Calculated properties

Calculations on scandium rhodium gallium boride (Sc₂Rh₅GaB₂) (P4/mbm, #127) (at the r2SCAN equilibrium geometry) with r2SCAN + Boltzmann transport with a constant mean free path (remark: this method missed its lab check; so anisotropic that a polycrystal's value can lie far from the mean) yield a Hall carrier density at 295 K from the absolute value of the average Hall coefficient of 0.469 ×10²² cm⁻³ and a μH/λ at 295 K (mean free path λ in nm) of 4.59 cm² V⁻¹ s⁻¹.
Calculations on the band of the skeletal bend at NH bonded to three Ti (mixed with the antisymmetric Ti-N stretch of NH bonded to three Ti; Ti-N stretch of NH bonded to three Ti; 21 modes per cell) on TiN(111), with a full layer of NH in the places of the next N (0.9 nm² per periodic cell) with r2SCAN+rVV10 (remark: such values missed their lab check in r2SCAN+rVV10; an idealized termination; less sure, as it couples to atoms that were held) yield a harmonic frequency ω of the band's lowest-frequency mode of 418 1/cm and a maximum harmonic wavenumber among the band's modes of 514 1/cm.
With RPBE on r2SCAN+rVV10 geometries, we obtain for Li adatom on free-standing 1H-MoTe₂ monolayer with a Mo monovacancy (remark: not checked against measurements; assumes that the spin changes freely; leaving the opening costs more) a through-sheet diffusion barrier from the deepest site of 1.16 eV.
With transition-state theory on r2SCAN+rVV10, we obtain for the reaction Si-O + HCl → Si-Cl + H-O of one molecule with one Si-O bond in a-SiO₂ (1 OH per 6 Si, Si₃₆O₇₅H₆ supercell) (one typical bond, r = 1.59 Å, θ(Si–O–Si) = 172°, nearest neighbors of attacked Si: 4 O, of leaving O: 2 Si) (remark: not checked against measurements; the glass is a bond-switching model; the attacked bond doesn't fully break; no tunnelling or back reaction) a log10 of the pre-exponential factor in s⁻¹ at 25 °C, including the zero-point contribution of 11.3, a decadic logarithm of the rate coefficient in s⁻¹ for a molecule in the site neighbouring the bond at 400 °C of 1.1, a log10 per-bond rate (s⁻¹, equilibrated with 1 bar of gas, 400 °C) of -7.4, a log10 of the pre-exponential factor in s⁻¹ at 400 °C, including the zero-point contribution of 11.8, a decadic logarithm of the rate coefficient in s⁻¹ for a molecule in the site neighbouring the bond at 900 °C of 5.8 and a log10 per-bond rate (s⁻¹, equilibrated with 1 bar of gas, 900 °C) of -2.0.